With PET-OMat-S (machine-learned potential), we obtain for the (110) tetragonal V4WIr5 surface in P4/mmm, #123 (5.8-Å-thick slab) a surface energy of 2.96 J/m².
With DFT-r2SCAN, we obtain for the (001) orthorhombic HfGe surface in Cmcm, #63 (9.6-Å-thick slab) a surface energy of 1.49 J/m².
With optB88-vdW, we obtain for the (100) tetragonal Ir2Pt surface in I4/mmm, #139 (9.6-Å-thick slab) (remark: doubtful: it includes the strain energy of another functional's geometry) a surface energy of 2.81 J/m².
Calculations on the (010) facet of orthorhombic BiSeI (bismuth selenoiodide) in Pnma, #62 (8.5-Å-thick slab) with DFT-r2SCAN yield a surface energy of 0.25 J/m².
Calculations on the (11-20) trigonal Hf3TiBi2P2 surface in P3m1, #156 (7.5-Å-thick slab) with DFT-PBEsol yield a surface energy of 1.62 J/m².
Calculations on the (100) tetragonal TaWMo surface in I4mm, #107 (12.7-Å-thick slab) with DFT-PBEsol yield a surface energy of 3.97 J/m².
With DFT (LDA), we obtain for the (110) orthorhombic Ba2HgAsBi surface in Cmc21, #36 (9.2-Å-thick slab) (remark: doubtful: it includes the strain energy of another functional's geometry) a surface energy of 0.70 J/m².
Calculations on the (100) monoclinic Au6Ag2Zn3 surface in C2/m, #12 (9.2-Å-thick slab) with DFT-PBEsol yield a surface energy of 1.19 J/m².
With MACE-MPA-0 (machine-learned potential), we obtain for the (100) D022 WNi3 surface (5.3-Å-thick slab) a surface energy of 2.79 J/m².
With PET-MAD-S 1.6 (machine-learned potential), we obtain for the (110) tetragonal PtAu4Cu5 surface in P4/mmm, #123 (7.9-Å-thick slab) a surface energy of 1.45 J/m².
With DFT (LDA), we obtain for the (111) cubic cesium hafnium bromide surface (18.7-Å-thick slab) (remark: doubtful: it includes the strain energy of another functional's geometry) a surface energy of 0.09 J/m².
With PET-OMat-S (machine-learned potential), we obtain for the (100) tetragonal Sr2CuGe2O7 surface in P-421m, #113 (8.3-Å-thick slab) a surface energy of 1.36 J/m².
With HISS, we obtain for the (010) orthorhombic Ga3Al2P4Sb surface in Imm2, #44 (7.9-Å-thick slab) (remark: doubtful: it includes the strain energy of another functional's geometry) a surface energy of 0.86 J/m².
Calculations on the (100) surface of Mg2IrSi2 in P4/mbm (9.3 Å film) with HSE12s+SOC (remark: doubtful: it includes the strain energy of another functional's geometry) yield a surface energy of 1.76 J/m².
With PET-MAD-S 1.6+D3(BJ) (machine-learned potential), we obtain for the (010) surface of Ba2CaS3 in Immm (12.3 Å film) a surface energy of 0.48 J/m².
With r2SCAN+D4+SOC, we obtain for the (11-20) rhombohedral LaOH surface in R-3m, #166 (4.0-Å-thick slab) a surface energy of 0.93 J/m².
With DFT-HSE06, we obtain for the (100) monoclinic SrPSe3 surface in P21/c, #14 (11.5-Å-thick slab) (remark: doubtful: it includes the strain energy of another functional's geometry) a surface energy of 0.20 J/m².
Calculations on the (110) tetragonal AgSn4Se5 surface in I4/m, #87 (6.5-Å-thick slab) with DFT-PBEsol yield a surface energy of 0.34 J/m².
Calculations on the (100) surface of CdHg2ZnS4 in I-42m (14.3 Å film) with r2SCAN+SOC (remark: doubtful: it includes the strain energy of another functional's geometry) yield a surface energy of 0.69 J/m².
Calculations on the (100) tetragonal ScZr2Zn5 surface in I4/mmm, #139 (6.6-Å-thick slab) with DFT-PBEsol yield a surface energy of 1.62 J/m².
Calculations on the (100) tetragonal BaNiAuP surface in P4/nmm, #129 (7.7-Å-thick slab) with optB86b-vdW (remark: doubtful: it includes the strain energy of another functional's geometry) yield a surface energy of 0.96 J/m².
Calculations on the (100) tetragonal Al4PAs2Sb surface in I-42m, #121 (14.4-Å-thick slab) with PBEsol+D3(BJ) (remark: doubtful: it includes the strain energy of another functional's geometry) yield a surface energy of 1.31 J/m².
Calculations on the (100) dittmarite-type KH2NiPO5 surface (5.5-Å-thick slab) with DFT-HSE06 yield a surface energy of 0.44 J/m².
Calculations on the (110) Heusler UNi2In surface (9.0-Å-thick slab) with DFT (LDA) yield a surface energy of 1.63 J/m².
With MACE-MPA-0 (machine-learned potential), we obtain for the (001) surface of Li2O in P42/mnm (12.2 Å film) a surface energy of 1.22 J/m².
Calculations on the (010) orthorhombic CrZrTaC3 surface in Imm2, #44 (8.9-Å-thick slab) with DFT-PBEsol yield a surface energy of 1.46 J/m².
With SevenNet-l3i5 (machine-learned potential), we obtain for the (11-20) rhombohedral Ti2CSb surface in R-3m, #166 (8.0-Å-thick slab) a surface energy of 1.53 J/m².
With DFT-PBEsol, we obtain for the (10-10) hexagonal HfNiAl surface in P-62m, #189 (5.9-Å-thick slab) a surface energy of 2.46 J/m².
With DFT-HSE06, we obtain for the (010) surface of Cd4ZnS4Se in Imm2 (6.1 Å film) a surface energy of 0.42 J/m².
Calculations on the (101) tetragonal Ti3Ru2 surface in P4/mmm, #123 (11.9-Å-thick slab) with rMS-RPBEl (remark: doubtful: it includes the strain energy of another functional's geometry) yield a surface energy of 2.82 J/m².
Calculations on the (100) surface of Ba4PBiO in I4mm (12.8 Å film) with DFT-r2SCAN yield a surface energy of 0.58 J/m².
With DFT-PBEsol, we obtain for the (101) tetragonal La4YSn3 surface in I4/mcm, #140 (5.6-Å-thick slab) a surface energy of 0.95 J/m².